Calculated properties

formula	system	method	remark	⁶⁹Ga isotropic hyperfine coupling [MHz]	axial hyperfine coupling constant b of ⁶⁹Ga (with A∥ = a + 2b) [MHz]
monoclinic gallium sesquioxide	substitutional vanadium impurity at the Ga site, charge 0, spin 1, on the Ga site with 6 O at a mean 2.00 Å, about Cs symmetry, nucleus: Ga with 4 O at 1.83 to 1.86 Å, 3.43 Å from the atom with the most spin, mean of 2 alike	DD-PBE0 on HSE06 geometries	the isotropic part lacks core polarization	5.92	0.61